Computed values

Crystal & Case & Method & Remark & Result \\
\hline
initially clean monoclinic ZrO2(-111) with 10.5 HBr per nm² adsorbed & 1.33 nm² cell & r2SCAN+rVV10 & a rebuilt layer, which a real surface needn't reach; from a provisional projection & ⟨ICOHP⟩ of intact Zr–O back bonds, before modification, surface Zr sites taking up 1 added Br -4.35 eV; back-bond strength as mean ICOHP after modification, intact Zr–O bonds of surface Zr bonded to 1 added Br -4.13 eV \\
rearranged configuration of a-InGaZnO4 with surface OH after HCl adsorption at 3.4 molecules/nm² & 1.16 nm² cell & r2SCAN+rVV10 & a rebuilt layer, which a real surface needn't reach; from a provisional projection; one patch of a glass that a learned potential made & ⟨ICOHP⟩ of intact In–O back bonds, before modification, surface In sites taking up 1 added Cl -3.54 eV; back-bond strength as mean ICOHP after modification, intact In–O bonds of surface In bonded to 1 added Cl -3.23 eV \\
rearranged hexagonal La2O3(0001) surface, hydroxylated with OH groups, with 7.5 Br/nm² substituted one-for-one for OH & 1.20 nm² cell & r2SCAN+rVV10 & a rebuilt layer, which a real surface needn't reach; from a provisional projection & ⟨ICOHP⟩ of intact La–O back bonds, before modification, surface La sites taking up 2 added Br -3.27 eV; back-bond strength as mean ICOHP after modification, intact La–O bonds of surface La bonded to 2 added Br -4.13 eV \\
initially bare amorphous Al2O3, after adsorbing 9.9 HF per nm² & 1.11 nm² cell & r2SCAN+rVV10 & a rebuilt layer, which a real surface needn't reach; from a provisional projection; one patch of a glass that a learned potential made; the slab may be too thin & ICOHP before modification, averaged over the intact back bonds between O and lifted surface Al bound to 2 added F -6.70 eV; average ICOHP of the intact Al–O back bonds after modification for a lifted surface Al atom bonded to 2 added F -5.06 eV \\
hydroxyl-covered β-Ga2O3(010) (5.8 bridging and 5.8 terminal OH/nm²) after OH-to-Cl ligand exchange at 0.7 sites/nm² & 1.37 nm² cell & r2SCAN+rVV10 & from a provisional projection & ⟨ICOHP⟩ of intact Ga–O back bonds, before modification, surface Ga sites taking up 1 added Cl -4.88 eV; back-bond strength as mean ICOHP after modification, intact Ga–O bonds of surface Ga bonded to 1 added Cl -4.79 eV \\
HF-adsorbed anatase TiO2(101) (7.8 HF/nm², initially bare) & 1.16 nm² cell & r2SCAN+rVV10 & a rebuilt layer, which a real surface needn't reach; from a provisional projection & ⟨ICOHP⟩ of intact Ti–O back bonds, before modification, surface Ti sites taking up 1 added F -4.27 eV; back-bond strength as mean ICOHP after modification, intact Ti–O bonds of surface Ti bonded to 1 added F -4.20 eV \\
aminated m-HfO2(001) (3.8 μ-NH2/nm², 3.8 μ-OH/nm²) + 7.6 adsorbed HF/nm² & 1.05 nm² cell & r2SCAN+rVV10 & a rebuilt layer, which a real surface needn't reach; from a provisional projection; the starting surface has a lower form & ⟨ICOHP⟩ of intact Hf–O back bonds, before modification, surface Hf sites taking up 1 added F -4.40 eV; back-bond strength as mean ICOHP after modification, intact Hf–O bonds of surface Hf bonded to 1 added F -4.68 eV \\
HF-treated bixbyite In2O3(111) (bare before treatment, 6.8 HF/nm² adsorbed) & 1.78 nm² cell & r2SCAN+rVV10 & a rebuilt layer, which a real surface needn't reach; from a provisional projection & ⟨ICOHP⟩ of intact In–O back bonds, before modification, surface In sites taking up 2 added F -3.63 eV; back-bond strength as mean ICOHP after modification, intact In–O bonds of surface In bonded to 2 added F -3.61 eV \\
hydroxylated rutile SnO2(110), with 4.7 terminal OH and 4.7 bridging OH per nm², after replacing 0.8 OH per nm² by F & 1.29 nm² cell & r2SCAN+rVV10 & from a provisional projection; sensitive to the slab's thickness & ⟨ICOHP⟩ of intact Sn–O back bonds, before modification, surface Sn sites taking up 1 added F -4.54 eV; back-bond strength as mean ICOHP after modification, intact Sn–O bonds of surface Sn bonded to 1 added F -4.64 eV \\
a rearranged form of amorphous SiO2 with free OH, after adsorbing 4.1 HF per nm² & 1.45 nm² cell & r2SCAN+rVV10 & a rebuilt layer, which a real surface needn't reach; from a provisional projection; one patch of a glass that a learned potential made & ICOHP before modification, averaged over the intact back bonds between O and lifted surface Si bound to 1 added F -8.87 eV; average ICOHP of the intact Si–O back bonds after modification for a lifted surface Si atom bonded to 1 added F -8.99 eV \\
initially bare bixbyite Y2O3(111), after adsorbing 3.1 HCl per nm² & 1.94 nm² cell & r2SCAN+rVV10 & a rebuilt layer, which a real surface needn't reach; from a provisional projection & ⟨ICOHP⟩ of intact Y–O back bonds, before modification, surface Y sites taking up 1 added Cl -3.85 eV; back-bond strength as mean ICOHP after modification, intact Y–O bonds of surface Y bonded to 1 added Cl -3.44 eV \\
α-MoO3(010) (initially bare) at a coverage of 10.8 HF/nm² & 1.29 nm² cell & r2SCAN+rVV10 & a rebuilt layer, which a real surface needn't reach; from a provisional projection; the slab may be too thin & ⟨ICOHP⟩ of intact Mo–O back bonds, before modification, surface Mo sites taking up 1 added F -6.53 eV; back-bond strength as mean ICOHP after modification, intact Mo–O bonds of surface Mo bonded to 1 added F -7.12 eV \\
hydroxylated wurtzite ZnO(0001), with 5.6 bridging OH per nm², after adsorbing 1.8 HCl per nm² & 1.08 nm² cell & r2SCAN+rVV10 & a rebuilt layer, which a real surface needn't reach; from a provisional projection; the polar slab has an unscreened field & ⟨ICOHP⟩ of intact Zn–O back bonds, before modification, surface Zn sites taking up 1 added Cl -1.95 eV; back-bond strength as mean ICOHP after modification, intact Zn–O bonds of surface Zn bonded to 1 added Cl -1.89 eV \\
hydroxyl-covered MgO(111) with a starting bridging OH coverage of 13.1 nm⁻², after HF adsorption to 6.6 nm⁻² & 0.92 nm² cell & r2SCAN+rVV10 & a rebuilt layer, which a real surface needn't reach; from a provisional projection & ⟨ICOHP⟩ of intact Mg–O back bonds, before modification, surface Mg sites taking up 1 added F -1.42 eV; back-bond strength as mean ICOHP after modification, intact Mg–O bonds of surface Mg bonded to 1 added F -1.42 eV \\